Relaxed structures from a DFT study of interstitial H in amorphous In-Nb oxide (In:Nb = 5:1)

They can include metastable forms and reference structures, such as a clean host or a free molecule. Learned potentials proposed many of the starting structures, and made any amorphous part.

A periodic cell (HIn50Nb10O100, charge -1), relaxed in r2SCAN:
161
Lattice="12.9982 0 0 0 12.9982 0 0 0 12.9982" pbc="T T T"
In 11.288 12.459 0.298
O 10.236 1.275 0.425
O 2.307 8.959 0.403
In 0.844 7.417 0.595
O 4.317 3.832 0.737
Nb 3.805 12.623 0.71
In 8.461 4.081 0.759
O 8.046 12.177 0.862
Nb 6.852 0.52 1.096
In 5.553 5.689 1.122
O 6.56 7.547 1.089
O 2.226 0.363 1.294
In 11.104 9.005 1.338
In 5.245 9.26 1.272
In 1.122 2.054 1.365
O 1.585 5.586 1.409
O 10.479 10.959 1.439
O 11.927 6.94 1.541
O 4.908 1.043 1.627
O 9.071 8.501 1.586
O 7.596 2.373 1.711
In 12.203 4.87 1.68
O 3.872 11.008 1.701
O 12.445 0.47 1.866
O 0.771 10.837 1.863
In 8.504 10.637 2.149
In 10.917 1.992 2.215
O 10.138 4.093 2.213
O 7.373 5.218 2.26
O 12.686 3.057 2.413
In 4.302 2.869 2.568
In 2.343 9.624 2.571
O 6.633 9.871 2.742
O 1.22 7.835 2.795
O 4.038 8.242 2.803
In 8.211 7.158 2.879
O 2.342 2.726 3.04
O 4.505 5.227 2.954
O 7.012 0.276 3.071
In 2.71 6.345 3.104
O 11.265 9.052 3.435
In 0.238 12.185 3.354
In 12.311 7.345 3.67
In 7.723 2.137 3.863
O 9.836 1.84 3.962
O 12.172 5.263 4.031
O 5.692 2.878 4.114
O 8.771 11.404 4.134
In 6.265 5.06 4.173
O 6.716 7.108 4.246
O 9.749 6.597 4.289
In 10.133 4.49 4.38
In 5.453 8.748 4.379
O 1.878 0.01 4.453
O 2.242 10.41 4.472
O 11.562 11.928 4.557
In 6.59 12.053 4.716
In 1.596 2.09 4.838
O 4.92 10.711 4.766
In 10.467 10.186 4.919
O 8.088 4.023 4.987
O 2.286 5.572 5.002
In 9.845 0.038 5.087
O 4.747 0.167 5.127
O 12.543 1.449 5.077
Nb 3.265 11.745 5.268
O 0.309 7.524 5.476
O 7.84 0.814 5.704
O 8.498 9.041 5.686
In 4.959 2.026 5.933
In 0.268 5.39 5.886
O 5.449 4.891 6.089
O 4.659 7.932 6.115
In 9.805 7.42 6.27
O 2.984 2.228 6.361
O 0.613 3.447 6.362
O 10.901 3.708 6.375
In 3.719 6.009 6.424
O 11.455 9.137 6.56
Nb 11.906 2.071 6.661
O 6.872 11.266 6.679
O 9.789 11.031 6.78
O 10.343 1.008 6.955
In 7.254 4.472 7.048
O 11.466 6.3 7.014
O 2.987 11.546 7.021
O 8.584 6.043 7.309
Nb 0.131 8.032 7.301
Nb 7.969 9.976 7.277
O 6.221 2.547 7.475
O 1.502 9.199 7.535
In 8.332 1.487 7.658
H 3.152 7.212 7.737
O 3.291 4.625 8.034
O 0.943 6.438 7.954
O 0.006 1.613 8.127
In 1.834 2.898 8.056
In 10.38 4.901 8.193
In 4.616 8.406 8.159
O 9.409 8.497 8.152
O 6.717 8.724 8.161
O 8.716 3.469 8.32
Nb 10.795 10.178 8.319
O 11.949 11.565 8.67
O 12.124 8.685 8.833
In 2.218 10.588 8.848
O 8.842 10.826 8.916
In 4.815 3.558 8.976
O 6.383 5.197 9.113
In 7.979 7.193 9.056
O 3.385 1.95 9.221
O 4.059 9.876 9.492
In 2.214 5.8 9.56
O 1.774 12.396 9.566
O 8.435 0.949 9.657
O 1.187 4.02 9.7
O 3.927 7.143 9.909
In 12.768 0.022 10.004
O 11.377 4.407 9.981
O 9.189 5.713 9.988
O 4.733 12.74 10.032
O 6.18 2.625 10.245
In 7.819 4.026 10.275
O 10.593 9.933 10.349
In 6.59 0.523 10.504
Nb 2.951 0.688 10.565
O 11.584 1.575 10.714
O 1.431 9.541 10.732
O 7.082 11.442 10.736
O 4.045 4.382 10.914
O 7.015 7.414 10.89
In 12.379 8.878 10.865
Nb 8.916 10.879 10.916
O 1.261 1.374 10.962
In 5.41 6.076 11.009
In 12.926 3.162 11.094
In 5.035 10.955 11.074
O 11.418 7.068 11.305
In 9.652 1.499 11.41
Nb 10.614 5.46 11.472
O 1.647 6.579 11.589
In 3.139 8.276 11.555
O 9.811 12.341 11.589
O 9.188 3.517 11.763
O 12.703 11.9 11.882
O 3.013 11.847 12.043
O 3.856 1.338 12.124
In 5.299 2.915 12.163
O 4.9 9.297 12.235
O 8.652 9.602 12.193
O 7.056 1.485 12.373
O 6.633 4.675 12.35
O 11.766 4.454 12.613
In 2.666 4.877 12.655
In 8.071 7.689 12.67
In 1.21 10.73 12.712
O 1.268 3.34 12.758
O 4.169 6.506 12.755
O 9.259 5.965 12.851
O 12.605 9.087 12.913
O 5.615 12.3 12.967

A periodic cell (HIn50Nb10O100, charge -1), relaxed in HSE06:
161
Lattice="12.9982 0 0 0 12.9982 0 0 0 12.9982" pbc="T T T"
O 5.601 12.297 0.013
In 11.285 12.447 0.322
O 10.275 1.273 0.397
O 2.294 8.956 0.398
In 0.859 7.411 0.606
O 4.31 3.826 0.734
In 8.421 4.077 0.741
Nb 3.785 12.631 0.703
O 8.028 12.214 0.923
Nb 6.816 0.528 1.122
In 5.553 5.69 1.108
O 6.554 7.546 1.057
O 2.228 0.405 1.276
In 5.255 9.268 1.261
In 1.132 2.096 1.356
O 1.668 5.631 1.393
In 11.095 8.998 1.361
O 10.461 10.941 1.431
O 4.884 1.046 1.636
O 11.951 6.943 1.555
O 9.071 8.489 1.582
O 7.582 2.367 1.712
In 12.073 4.886 1.668
O 3.851 11.025 1.685
O 12.434 0.474 1.887
O 0.781 10.849 1.875
In 10.911 1.99 2.198
O 10.095 4.088 2.223
In 8.497 10.649 2.168
O 12.655 3.09 2.329
O 7.368 5.232 2.251
In 4.291 2.877 2.563
In 2.353 9.64 2.56
O 6.645 9.846 2.714
O 1.242 7.851 2.798
O 4.045 8.264 2.787
O 4.518 5.233 2.936
In 8.182 7.178 2.875
O 6.973 0.289 3.105
O 2.337 2.714 3.052
In 2.74 6.365 3.093
In 0.236 12.2 3.353
O 11.243 9.026 3.458
In 12.369 7.372 3.67
O 9.814 1.801 3.916
In 7.711 2.139 3.859
O 12.136 5.302 4.028
O 5.669 2.885 4.118
In 6.263 5.071 4.16
O 6.675 7.125 4.21
O 8.788 11.4 4.151
O 9.67 6.591 4.315
In 10.103 4.525 4.386
In 5.431 8.764 4.378
O 2.319 10.382 4.473
O 1.886 12.971 4.468
O 11.569 11.92 4.56
In 1.617 2.052 4.843
O 4.963 10.731 4.771
In 6.602 12.086 4.768
O 8.074 4.011 4.973
O 2.303 5.628 4.995
In 10.486 10.186 4.951
In 9.855 0.044 5.06
O 12.565 1.471 5.052
O 4.747 0.16 5.19
Nb 3.285 11.725 5.278
O 0.297 7.523 5.502
O 7.857 0.818 5.721
O 8.52 9.038 5.712
In 4.954 2.032 5.935
In 0.275 5.401 5.856
O 5.47 4.948 6.077
O 4.658 7.96 6.125
O 0.619 3.472 6.337
In 9.802 7.411 6.282
O 2.985 2.247 6.355
O 10.902 3.711 6.354
In 3.73 6.032 6.425
Nb 11.923 2.091 6.626
O 11.459 9.134 6.59
O 6.912 11.249 6.701
O 9.803 10.998 6.822
O 10.368 1.022 6.912
In 7.245 4.474 7.042
O 11.457 6.296 7.019
O 2.993 11.508 7.011
O 8.582 6.033 7.317
Nb 0.113 8.024 7.324
Nb 7.993 9.96 7.29
O 6.202 2.574 7.463
O 1.449 9.206 7.563
In 8.371 1.485 7.653
H 3.163 7.22 7.747
In 1.836 2.921 8.038
O 3.307 4.631 8.033
O 0.934 6.454 7.973
O 0.011 1.646 8.069
In 10.382 4.891 8.182
In 4.642 8.415 8.164
O 9.412 8.486 8.168
O 6.738 8.715 8.165
O 8.714 3.464 8.291
Nb 10.799 10.159 8.352
O 11.935 11.542 8.708
O 12.109 8.666 8.855
In 2.223 10.576 8.853
O 8.848 10.8 8.942
In 4.812 3.549 8.981
O 6.39 5.17 9.119
In 7.992 7.18 9.06
O 3.373 1.945 9.215
In 2.224 5.808 9.547
O 4.069 9.887 9.477
O 1.783 12.38 9.573
O 8.434 0.979 9.66
O 1.196 4.029 9.682
O 3.938 7.149 9.908
O 11.365 4.386 9.97
O 9.188 5.683 9.978
In 12.788 12.977 10.042
O 4.744 12.747 10.053
O 6.177 2.619 10.248
In 7.823 3.991 10.246
O 10.595 9.921 10.372
In 6.602 0.53 10.525
Nb 2.957 0.691 10.557
O 11.621 1.565 10.681
O 1.42 9.53 10.748
O 7.09 11.457 10.757
O 1.275 1.362 10.945
O 4.06 4.377 10.911
O 7.031 7.38 10.885
In 12.373 8.847 10.882
Nb 8.916 10.87 10.922
In 5.419 6.064 10.995
In 12.948 3.16 11.072
In 5.041 10.961 11.069
O 11.417 7.027 11.288
In 9.706 1.491 11.386
Nb 10.604 5.439 11.449
O 1.665 6.576 11.576
In 3.142 8.259 11.564
O 9.798 12.328 11.595
O 9.161 3.482 11.751
O 12.705 11.899 11.921
O 3.85 1.334 12.104
O 2.998 11.858 12.054
In 5.288 2.916 12.161
O 4.872 9.322 12.239
O 8.625 9.588 12.166
O 6.982 1.478 12.404
O 6.625 4.664 12.371
O 11.743 4.448 12.594
In 2.679 4.888 12.646
O 1.278 3.354 12.731
O 4.192 6.501 12.727
In 8.074 7.674 12.665
In 1.209 10.713 12.713
O 9.258 5.947 12.824
O 12.589 9.06 12.928

A periodic cell (HIn50Nb10O100, charge -1), relaxed in r2SCAN:
161
Lattice="12.9982 0 0 0 12.9982 0 0 0 12.9982" pbc="T T T"
O 5.621 12.264 0.071
In 11.341 12.447 0.261
O 10.309 1.271 0.388
O 2.328 8.93 0.426
In 0.848 7.411 0.582
O 4.325 3.863 0.735
In 8.444 4.103 0.768
O 8.13 12.277 0.84
Nb 3.787 12.652 0.775
Nb 6.859 0.532 1.117
In 5.554 5.737 1.116
O 6.519 7.638 1.19
In 11.082 8.961 1.289
O 2.218 0.388 1.357
In 1.102 2.069 1.379
O 1.619 5.598 1.377
In 5.224 9.344 1.448
O 10.517 10.929 1.354
O 11.925 6.916 1.515
O 9.025 8.535 1.62
O 4.89 1.069 1.655
O 7.586 2.384 1.737
In 12.139 4.852 1.664
O 0.773 10.85 1.8
O 3.826 11.034 1.786
O 12.466 0.453 1.873
In 8.568 10.7 2.099
In 10.918 1.938 2.225
O 10.118 4.068 2.19
O 7.368 5.275 2.255
O 12.657 3.063 2.411
In 4.295 2.898 2.574
In 2.288 9.632 2.621
O 1.211 7.817 2.789
O 6.635 10.177 2.792
O 4.504 5.232 2.948
O 2.328 2.812 3.017
In 8.161 7.237 2.979
O 3.995 8.26 2.978
O 6.99 0.261 3.087
In 2.697 6.327 3.088
O 11.327 9.05 3.37
In 0.301 12.157 3.377
In 12.312 7.321 3.648
In 7.715 2.106 3.897
O 9.845 1.855 3.975
O 12.148 5.25 4.039
O 5.673 2.858 4.139
O 8.835 11.417 4.075
In 6.27 5.02 4.16
O 9.738 6.553 4.275
O 6.598 7.088 4.273
In 10.114 4.437 4.356
O 1.884 10.605 4.416
In 6.457 11.733 4.427
O 1.904 0.146 4.463
O 11.587 11.981 4.55
O 4.606 10.566 4.74
In 1.634 2.205 4.845
In 5.23 8.569 4.769
O 2.22 5.492 4.949
In 10.559 10.199 4.861
O 8.078 4.029 4.987
O 4.748 0.029 5.06
In 9.796 0.018 5.114
O 12.566 1.518 5.056
Nb 3.146 11.774 5.267
O 0.319 7.522 5.454
O 8.749 8.992 5.496
O 7.872 0.934 5.738
In 5.043 1.843 5.925
In 0.215 5.383 5.906
H 6.508 9.192 5.941
O 5.488 4.981 6.097
In 9.906 7.378 6.249
O 3.086 2.315 6.344
O 0.653 3.458 6.403
O 10.931 3.715 6.386
In 3.603 5.758 6.417
O 4.203 7.745 6.494
O 11.56 9.185 6.537
O 7.003 11.387 6.492
Nb 11.928 2.058 6.654
O 9.782 11.025 6.716
O 10.386 0.991 6.966
Nb 7.948 9.938 7.006
O 2.922 11.613 7.034
In 7.265 4.488 7.053
O 11.554 6.296 7.075
O 8.635 6.042 7.317
Nb 0.226 8.092 7.266
O 6.197 2.556 7.475
O 1.609 9.233 7.519
In 8.371 1.5 7.668
O 1.196 6.494 7.821
O 9.454 8.499 8.048
O 0.056 1.553 8.099
In 1.851 2.834 8.072
O 3.288 4.631 8.102
In 10.389 4.887 8.201
O 6.812 8.763 8.221
O 8.714 3.481 8.33
In 4.772 8.441 8.337
Nb 10.78 10.173 8.264
O 11.931 11.563 8.637
O 12.194 8.677 8.797
In 2.268 10.592 8.888
O 8.817 10.779 8.857
In 4.833 3.513 8.956
O 6.374 5.169 9.107
In 8.072 7.26 9.075
O 3.394 1.93 9.24
In 2.151 5.775 9.592
O 4.096 9.889 9.611
O 1.791 12.385 9.608
O 8.446 0.973 9.665
O 1.132 4 9.66
O 3.893 7.13 9.781
In 12.768 0.012 9.962
O 11.357 4.412 9.996
O 9.185 5.728 9.996
O 4.736 12.738 10.093
O 6.185 2.628 10.261
In 7.824 4.029 10.282
O 10.604 9.897 10.288
In 6.604 0.536 10.497
Nb 2.95 0.679 10.613
O 11.588 1.577 10.658
O 1.472 9.523 10.737
In 12.393 8.898 10.833
Nb 8.927 10.87 10.833
O 7.093 11.474 10.769
O 4.026 4.369 10.9
In 5.405 6.039 10.945
O 6.981 7.415 10.875
O 1.261 1.379 10.965
In 12.905 3.158 11.099
In 5.074 10.988 11.208
O 11.442 7.07 11.278
In 9.677 1.492 11.4
Nb 10.597 5.49 11.481
O 9.846 12.321 11.519
O 1.682 6.572 11.567
In 3.197 8.278 11.58
O 9.174 3.511 11.779
O 12.727 11.869 11.83
O 8.664 9.58 12.121
O 3.018 11.866 12.096
O 3.844 1.342 12.174
In 5.301 2.917 12.177
O 7.004 1.493 12.392
O 6.627 4.696 12.357
O 4.917 9.321 12.361
O 11.752 4.459 12.599
In 2.678 4.862 12.648
O 4.2 6.519 12.687
In 7.987 7.73 12.698
In 1.228 10.708 12.704
O 1.254 3.342 12.755
O 9.231 6.015 12.835
O 12.614 9.057 12.885

A periodic cell (HIn50Nb10O100, charge -1), relaxed in HSE06:
161
Lattice="12.9982 0 0 0 12.9982 0 0 0 12.9982" pbc="T T T"
O 5.605 12.273 0.095
In 11.353 12.44 0.282
O 10.339 1.261 0.373
O 2.32 8.934 0.419
In 0.872 7.405 0.596
O 4.324 3.858 0.732
In 8.4 4.088 0.749
Nb 3.77 12.664 0.765
O 8.11 12.308 0.887
Nb 6.829 0.538 1.134
In 5.555 5.743 1.104
O 6.521 7.646 1.162
O 2.226 0.438 1.331
In 11.086 8.956 1.318
O 10.512 10.915 1.337
In 1.111 2.119 1.376
O 1.742 5.659 1.36
In 5.241 9.364 1.446
O 11.959 6.914 1.532
In 11.986 4.866 1.648
O 9.031 8.53 1.618
O 4.872 1.073 1.657
O 7.568 2.372 1.742
O 0.788 10.865 1.805
O 3.817 11.057 1.77
O 12.468 0.459 1.894
In 8.578 10.713 2.107
In 10.918 1.929 2.216
O 10.061 4.058 2.205
O 7.362 5.284 2.237
O 12.62 3.102 2.332
In 4.288 2.905 2.568
In 2.305 9.65 2.609
O 1.24 7.836 2.795
O 6.647 10.199 2.771
O 4.524 5.233 2.934
O 2.326 2.802 3.035
In 8.143 7.241 2.96
O 4.012 8.288 2.973
O 6.954 0.261 3.111
In 2.742 6.358 3.086
O 11.307 9.015 3.396
In 0.308 12.166 3.379
In 12.378 7.34 3.651
O 9.827 1.809 3.934
In 7.706 2.09 3.903
O 12.107 5.284 4.046
O 5.657 2.857 4.14
In 6.279 5.024 4.143
O 8.866 11.409 4.077
O 6.568 7.1 4.226
O 9.655 6.538 4.298
In 10.085 4.465 4.367
O 1.929 10.591 4.414
In 6.454 11.726 4.433
O 1.908 0.12 4.479
O 11.603 11.964 4.555
O 4.629 10.568 4.748
In 5.229 8.571 4.789
In 1.649 2.173 4.855
In 10.576 10.193 4.89
O 12.584 1.539 5.041
O 8.066 4.01 4.974
O 2.242 5.558 4.953
O 4.739 0.02 5.104
In 9.813 0.016 5.093
Nb 3.158 11.756 5.276
O 0.306 7.523 5.486
O 8.766 8.996 5.522
O 7.908 0.938 5.755
In 5.026 1.846 5.922
In 0.215 5.398 5.891
H 6.531 9.166 5.949
O 5.513 5.022 6.075
O 3.078 2.324 6.346
In 9.884 7.364 6.252
O 0.656 3.484 6.383
O 10.926 3.706 6.376
In 3.632 5.767 6.413
O 4.216 7.753 6.52
O 7.028 11.355 6.478
Nb 11.944 2.073 6.629
O 11.563 9.193 6.571
O 9.787 10.999 6.749
O 10.421 0.993 6.936
In 7.254 4.476 7.046
Nb 7.965 9.929 7.017
O 2.923 11.576 7.024
O 11.53 6.288 7.064
O 8.623 6.027 7.324
Nb 0.199 8.092 7.292
O 6.163 2.579 7.46
O 1.547 9.248 7.548
In 8.423 1.488 7.665
O 1.156 6.516 7.863
O 0.062 1.583 8.059
In 1.846 2.857 8.062
O 3.298 4.649 8.097
O 9.45 8.489 8.054
In 10.385 4.877 8.188
O 6.824 8.758 8.224
O 8.711 3.47 8.303
Nb 10.778 10.161 8.291
In 4.795 8.448 8.355
O 11.907 11.549 8.672
O 12.169 8.663 8.82
In 2.269 10.584 8.899
O 8.82 10.76 8.876
In 4.826 3.503 8.962
O 6.375 5.137 9.112
In 8.082 7.249 9.072
O 3.378 1.931 9.236
In 2.156 5.789 9.585
O 4.099 9.9 9.603
O 1.797 12.377 9.611
O 8.444 1.004 9.67
O 1.145 4.012 9.655
O 3.912 7.138 9.785
O 11.343 4.396 9.982
O 9.176 5.699 9.985
In 12.782 12.982 9.988
O 4.743 12.748 10.11
O 6.179 2.619 10.264
In 7.828 3.99 10.251
O 10.598 9.888 10.307
In 6.613 0.541 10.517
Nb 2.952 0.685 10.606
O 11.621 1.57 10.645
O 1.458 9.515 10.75
Nb 8.924 10.863 10.835
O 7.098 11.486 10.776
O 4.042 4.365 10.899
In 5.42 6.025 10.933
O 7.001 7.385 10.867
In 12.381 8.872 10.85
O 1.275 1.372 10.954
In 12.924 3.161 11.084
In 5.077 11 11.209
O 11.429 7.036 11.26
In 9.72 1.481 11.387
Nb 10.581 5.473 11.454
O 9.83 12.309 11.521
O 1.708 6.573 11.554
In 3.207 8.267 11.591
O 9.148 3.478 11.767
O 12.73 11.87 11.859
O 8.632 9.575 12.097
O 3.004 11.881 12.105
O 3.838 1.342 12.153
In 5.292 2.918 12.175
O 6.95 1.486 12.416
O 6.622 4.684 12.376
O 4.895 9.351 12.369
O 11.723 4.456 12.578
In 2.699 4.872 12.636
O 1.261 3.366 12.737
O 4.234 6.519 12.658
In 7.995 7.72 12.688
In 1.228 10.695 12.702
O 9.231 5.999 12.812
O 12.602 9.025 12.899

A periodic cell (HIn50Nb10O100, charge -1), relaxed in r2SCAN:
161
Lattice="12.9982 0 0 0 12.9982 0 0 0 12.9982" pbc="T T T"
O 5.688 12.289 0.017
In 11.443 12.55 0.285
O 10.431 1.373 0.394
O 2.363 8.991 0.402
In 0.9 7.459 0.585
O 4.335 3.901 0.729
In 8.357 4.141 0.718
Nb 3.831 12.689 0.721
O 8.216 12.356 0.758
Nb 6.882 0.555 1.076
O 2.207 0.34 1.213
In 5.527 5.786 1.164
O 6.56 7.68 1.291
In 11.13 9.015 1.335
In 1.097 2.043 1.401
O 1.53 5.577 1.383
O 10.664 11.024 1.391
In 5.234 9.379 1.464
O 4.921 1.101 1.604
In 12.212 4.916 1.643
O 11.973 6.987 1.569
O 7.612 2.358 1.702
O 9.059 8.705 1.658
O 0.821 10.884 1.821
O 3.916 11.113 1.79
O 12.523 0.521 1.951
O 10.085 4.108 2.053
In 8.698 10.876 2.059
In 10.96 2.026 2.274
O 7.263 5.204 2.271
O 12.696 3.151 2.465
In 4.362 2.917 2.565
In 2.346 9.656 2.589
O 1.285 7.811 2.826
O 6.825 10.067 2.82
O 2.414 2.628 2.918
O 4.02 8.36 2.888
O 4.432 5.209 3.014
O 6.998 0.177 3.052
In 2.557 6.149 3.19
In 7.827 8.018 3.225
O 11.45 9.126 3.415
In 0.355 12.181 3.423
In 12.418 7.397 3.708
In 7.737 2.104 3.847
O 9.787 1.728 3.901
In 9.711 4.943 3.919
O 11.8 5.386 4.043
O 5.768 2.887 4.101
O 8.922 11.402 4.092
In 6.274 5.152 4.158
O 9.416 6.952 4.241
O 6.362 7.268 4.421
O 1.922 10.624 4.403
In 6.451 11.641 4.391
O 1.917 0.211 4.599
O 11.664 12.043 4.633
O 1.746 4.78 4.684
In 1.642 2.382 4.803
O 4.624 10.496 4.779
In 10.633 10.255 4.885
O 8.086 4.132 4.964
In 4.724 8.418 4.985
In 9.805 0.036 5.133
O 12.596 1.679 5.072
O 4.777 12.976 5.061
O 3.177 6.93 5.237
Nb 3.152 11.802 5.289
O 0.462 7.236 5.517
H 2.283 7.263 5.481
O 8.511 9.098 5.646
O 7.799 0.974 5.755
In 5.232 1.784 5.856
In 12.85 5.115 5.882
O 3.369 2.688 5.999
In 3.384 4.841 6.051
O 5.447 5.109 6.078
In 9.805 7.488 6.278
O 6.9 11.254 6.434
O 11.536 9.112 6.487
O 0.751 3.386 6.649
Nb 11.99 2.004 6.749
O 11.176 3.713 6.705
O 9.867 11.065 6.731
O 10.36 1.025 6.96
O 2.924 11.588 7.047
In 7.209 4.593 7.064
O 11.446 6.352 7.052
Nb 8.024 10.08 7.217
O 8.561 6.147 7.342
Nb 0.2 7.979 7.309
O 6.217 2.63 7.455
O 1.572 9.171 7.461
In 8.374 1.603 7.665
O 3.208 4.591 8.101
O 0.989 6.524 8.13
In 4.683 8.488 8.061
O 9.478 8.575 8.131
O 0.105 1.407 8.178
O 6.841 8.881 8.208
O 8.687 3.573 8.308
In 10.357 4.959 8.262
Nb 10.866 10.202 8.279
In 1.748 2.836 8.386
O 12.027 11.573 8.632
O 12.193 8.715 8.801
In 4.818 3.539 8.935
In 2.281 10.503 8.875
O 8.923 10.926 8.877
O 3.455 1.862 9.092
O 6.356 5.205 9.121
In 8.035 7.332 9.117
In 2.248 5.828 9.645
O 4.105 9.829 9.647
O 1.851 12.316 9.625
O 8.488 1.057 9.669
O 3.921 7.166 9.787
O 1.146 4.113 9.871
In 12.838 0.034 9.97
O 11.329 4.428 10.042
O 9.172 5.779 10.002
O 4.815 12.746 10.027
O 6.171 2.65 10.235
In 7.804 4.064 10.284
O 10.664 9.97 10.303
Nb 3.018 0.618 10.544
In 6.651 0.571 10.496
O 11.643 1.586 10.706
O 1.462 9.528 10.725
O 7.167 11.499 10.744
O 1.369 1.472 10.79
In 12.418 8.879 10.848
O 4.015 4.405 10.888
In 5.416 6.101 10.949
Nb 9.004 10.929 10.89
O 7.021 7.461 10.951
In 5.139 10.97 11.148
In 12.882 3.191 11.197
O 11.413 7.107 11.293
In 9.717 1.548 11.422
Nb 10.579 5.522 11.5
In 3.257 8.344 11.544
O 1.713 6.628 11.643
O 9.915 12.382 11.562
O 9.176 3.555 11.769
O 12.825 11.977 11.863
O 3.099 11.856 12.039
O 3.884 1.335 12.106
In 5.282 2.955 12.148
O 8.74 9.623 12.147
O 6.629 4.71 12.32
O 7.022 1.545 12.368
O 4.989 9.35 12.379
O 11.772 4.517 12.616
In 2.664 4.874 12.657
O 4.223 6.542 12.714
In 1.27 10.744 12.702
O 1.275 3.307 12.788
O 9.218 6.048 12.846
In 8.028 7.788 12.792
O 12.639 9.103 12.898

A periodic cell (HIn50Nb10O100, charge -1), relaxed in HSE06:
161
Lattice="12.9982 0 0 0 12.9982 0 0 0 12.9982" pbc="T T T"
O 5.684 12.284 0.052
In 11.452 12.541 0.284
O 10.454 1.359 0.364
O 2.345 8.982 0.398
In 0.91 7.449 0.598
O 4.331 3.898 0.722
In 8.332 4.13 0.699
Nb 3.825 12.696 0.713
O 8.204 12.369 0.814
Nb 6.867 0.555 1.088
In 5.517 5.802 1.156
O 2.245 0.383 1.261
O 6.569 7.7 1.271
In 1.105 2.067 1.412
O 1.531 5.573 1.374
In 11.14 9.013 1.371
O 10.672 11.015 1.374
In 5.263 9.421 1.456
O 4.923 1.1 1.606
In 12.161 4.925 1.609
O 11.995 6.985 1.596
O 7.615 2.34 1.697
O 9.069 8.721 1.662
O 0.843 10.891 1.812
O 3.912 11.132 1.769
O 12.537 0.532 1.94
O 10.061 4.125 2.039
In 8.725 10.89 2.09
In 10.955 2.031 2.233
O 7.227 5.184 2.236
O 12.665 3.171 2.412
In 4.358 2.912 2.549
In 2.357 9.658 2.576
O 1.323 7.789 2.845
O 6.845 10.086 2.834
O 2.408 2.674 2.933
O 4.052 8.432 2.869
O 4.425 5.221 2.993
O 6.981 0.171 3.08
In 2.525 6.076 3.195
In 7.823 8.042 3.218
O 11.458 9.096 3.445
In 0.394 12.204 3.402
In 12.462 7.39 3.727
O 9.785 1.711 3.844
In 7.737 2.097 3.843
In 9.696 4.968 3.895
O 5.761 2.879 4.083
In 6.269 5.156 4.134
O 11.778 5.403 4.068
O 9.013 11.389 4.102
O 9.371 6.952 4.25
O 6.348 7.271 4.377
O 1.943 10.648 4.376
In 6.422 11.653 4.407
O 1.935 0.221 4.601
O 11.718 12.064 4.632
O 1.744 4.78 4.718
In 1.663 2.385 4.821
O 4.624 10.506 4.81
O 8.081 4.139 4.927
In 4.72 8.423 4.945
In 10.717 10.28 4.913
In 9.841 0.057 5.099
O 12.625 1.718 5.088
O 4.767 12.983 5.116
O 3.187 6.928 5.214
Nb 3.15 11.803 5.296
H 2.301 7.261 5.467
O 0.462 7.217 5.554
O 8.492 9.08 5.672
O 7.86 0.995 5.753
In 5.214 1.811 5.845
In 12.827 5.107 5.892
O 3.369 2.715 6
O 5.451 5.103 6.048
In 3.39 4.858 6.07
In 9.79 7.484 6.282
O 6.94 11.253 6.418
O 11.541 9.102 6.509
O 0.752 3.404 6.677
O 11.189 3.696 6.742
Nb 12.018 2.009 6.758
O 9.884 11.023 6.755
O 10.399 1.023 6.934
O 2.892 11.571 7.029
In 7.193 4.593 7.058
O 11.425 6.343 7.056
Nb 8.04 10.074 7.206
O 8.544 6.144 7.345
Nb 0.183 7.976 7.332
O 6.201 2.64 7.437
O 1.518 9.187 7.477
In 8.415 1.605 7.653
O 3.212 4.594 8.112
In 4.7 8.514 8.05
O 9.476 8.567 8.135
O 0.12 1.404 8.174
O 0.976 6.565 8.187
O 6.855 8.895 8.206
O 8.672 3.573 8.289
In 10.341 4.954 8.26
Nb 10.86 10.186 8.306
In 1.745 2.845 8.405
O 12.005 11.556 8.658
O 12.171 8.705 8.82
In 4.814 3.52 8.938
In 2.274 10.492 8.885
O 8.93 10.906 8.889
O 3.439 1.859 9.104
O 6.34 5.174 9.118
In 8.036 7.337 9.112
O 4.105 9.844 9.632
O 1.863 12.306 9.632
O 8.484 1.075 9.66
In 2.252 5.831 9.657
O 3.915 7.171 9.808
O 1.147 4.118 9.882
In 12.854 0.019 9.969
O 11.306 4.418 10.035
O 9.158 5.765 9.992
O 4.816 12.755 10.053
O 6.166 2.639 10.236
In 7.792 4.05 10.271
O 10.656 9.96 10.321
In 6.659 0.574 10.501
Nb 3.015 0.614 10.553
O 11.67 1.582 10.692
O 1.448 9.515 10.737
O 7.167 11.51 10.744
O 1.381 1.457 10.791
O 4.014 4.398 10.892
In 5.412 6.087 10.937
O 7.022 7.431 10.94
In 12.403 8.859 10.862
Nb 8.996 10.922 10.881
In 5.142 10.974 11.137
In 12.885 3.193 11.196
O 11.402 7.076 11.275
In 9.749 1.541 11.393
Nb 10.559 5.511 11.476
In 3.257 8.327 11.561
O 9.886 12.371 11.561
O 1.724 6.613 11.66
O 9.154 3.526 11.755
O 12.825 11.973 11.868
O 3.876 1.33 12.102
In 5.272 2.951 12.143
O 8.698 9.614 12.111
O 3.073 11.879 12.054
O 6.623 4.692 12.305
O 6.97 1.526 12.384
O 4.959 9.378 12.381
O 11.752 4.518 12.592
In 2.665 4.866 12.657
O 4.237 6.534 12.701
In 1.262 10.726 12.692
O 1.272 3.304 12.783
O 9.21 6.04 12.818
In 8.029 7.781 12.777
O 12.623 9.069 12.909
